According to DD-RSH-CAM, Ba on Mg's site in MgZnO2 (Pmc21) (an ordered alloy) has a maximum stable charge state of 2 e and a minimum stable charge state of 0.00 e.
At the r2SCAN with HSE06 band edges level, substitutional tungsten on the zinc site (WZn) in ordered Mg0.125Zn0.875Se (No. 216) (ordered compound, not a random alloy, Wyckoff site 4b, 4 × Se at d_avg = 2.47 Å) (remark: a further charge may be stable) shows a maximum stable charge state of 2 e and a minimum stable charge state of 0.00 e.
According to DD-RSH-CAM, substitutional phosphorus on the sulfur site (PS) in ordered ZnSe0.25S0.75 (No. 215) (alloy with an ordered atomic arrangement) (remark: a charge may not be stable; this method missed its lab check) has a maximum stable charge state of 3 e.
At the DD-RSH-CAM level, K on Ge's site in Ge4Se3S (P-1) (an ordered alloy, on the 2i site with 1 S + 2 Se neighbours at a mean 2.53 Å) (remark: this method missed its lab check) shows a maximum stable charge state of 0.00 e and a minimum stable charge state of -1 e.
According to DD-RSH-CAM, the tantalum interstitial (Ta_i) in Si2CN4 (No. 41) (remark: a lower state may be missing; a further charge may be stable; the carriers may be the host's own; a charge may not be stable; this method missed its lab check) has a maximum stable charge state of 4 e.
According to HSE06, interstitial Ti in Ga7AlAs8 (F-43m) (an ordered alloy) (remark: a lower state may be missing; a further charge may be stable; this method missed its lab check) has a maximum stable charge state of 2 e and a minimum stable charge state of 0.00 e.
At the r2SCAN+rVV10 with HSE06 band edges level, substitutional beryllium on the bismuth site (BeBi) in rhombohedral Bi2Te3 (No. 166) (remark: this method missed its lab check) shows a maximum stable charge state of 0.00 e and a minimum stable charge state of -1 e.
At the DD-RSH-CAM level, substitutional tungsten on the lanthanum site (WLa) in rhombohedral perovskite LaAlO3 shows a maximum stable charge state of 3 e and a minimum stable charge state of -2 e.
According to r2SCAN with HSE06 band edges, substitutional ruthenium on the aluminum site (RuAl) in ordered In0.25Al0.75P (No. 215) (alloy with an ordered atomic arrangement) has a maximum stable charge state of 1 e.
According to r2SCAN with HSE06 band edges, substitutional iridium on the aluminum site (IrAl) in ordered In0.25Al0.75As (No. 215) (alloy with an ordered atomic arrangement) (remark: a charge may not be stable) has a maximum stable charge state of 2 e.
According to r2SCAN with HSE06 band edges, substitutional arsenic on the oxygen site (AsO) in B-Ta2O5 (8f position, CN = 2 (Ta), average neighbour distance 1.92 Å) (remark: a further charge may be stable; this method missed its lab check) has a maximum stable charge state of 7 e.
According to DD-RSH-CAM, substitutional lanthanum on the hafnium site (LaHf) in HfO2 (No. 137) (remark: this method missed its lab check) has a maximum stable charge state of 1 e and a minimum stable charge state of -2 e.
At the HSE06 level, Co on Cd's site in Mg3CdTe4 (P-43m) (an ordered alloy) (remark: this method missed its lab check) shows a maximum stable charge state of 0.00 e and a minimum stable charge state of -1 e.
At the DD-RSH-CAM level, the arsenic interstitial (As_i) in ordered Ga0.75Al0.25P (No. 215) (alloy with an ordered atomic arrangement) (remark: a lower state may be missing; a charge may not be stable; the guest may have taken a host atom's site; a further charge may be stable; this method missed its lab check) shows a maximum stable charge state of 3 e.
According to DD-RSH-CAM, substitutional lead on the beryllium site (PbBe) in wurtzite BeO (remark: a further charge may be stable) has a maximum stable charge state of 2 e and a minimum stable charge state of -4 e.
According to HSE06, substitutional Gd on the Ge site in Ge4SeS3 (#2) (ordered compound, not a random alloy, Wyckoff site 2i, 3 × S at d_avg = 2.44 Å) (remark: a further charge may be stable; this method missed its lab check) has a maximum stable charge state of 1 e and a minimum stable charge state of 0.00 e.
According to r2SCAN+rVV10 with HSE06 band edges, Pb on Zn's site in MgZnSe2 (P-4m2) (an ordered alloy) (remark: a further charge may be stable) has a maximum stable charge state of 2 e and a minimum stable charge state of 0.00 e.
According to r2SCAN with HSE06 band edges, substitutional gold on the indium site (AuIn) in InN (remark: a further charge may be stable; this method missed its lab check) has a maximum stable charge state of 2 e and a minimum stable charge state of 0.00 e.
According to r2SCAN+rVV10 with HSE06 band edges, interstitial Li in Al2SbAs (P-4m2) (an ordered alloy) (remark: a lower state may be missing) has a maximum stable charge state of 1 e and a minimum stable charge state of 0.00 e.
At the HSE06 level, the tungsten interstitial (W_i) in Bi3SbTe6 (No. 166) (alloy with an ordered atomic arrangement) (remark: a lower state may be missing; this method missed its lab check) shows a maximum stable charge state of 3 e and a minimum stable charge state of 0.00 e.
According to DD-RSH-CAM, substitutional lead on the hafnium site (PbHf) in 1T-HfS2 (remark: a lower state may be missing) has a maximum stable charge state of 0.00 e.
At the HSE06 level, the chromium interstitial (Cr_i) in 2H-MoSe2 (remark: a lower state may be missing; a charge may not be stable; this method missed its lab check) shows a maximum stable charge state of 2 e.
At the HSE06 level, substitutional ruthenium on the aluminum site (RuAl) in Al7BN8 (No. 8) (ordered compound, not a random alloy, Wyckoff site 4b, 4 × N at d_avg = 1.90 Å) shows a maximum stable charge state of 3 e and a minimum stable charge state of -3 e.
At the DD-RSH-CAM level, substitutional palladium on the barium site (PdBa) in tetragonal perovskite BaTiO3 (remark: the perfect host is probably unstable at 0 K) shows a maximum stable charge state of 2 e and a minimum stable charge state of -2 e.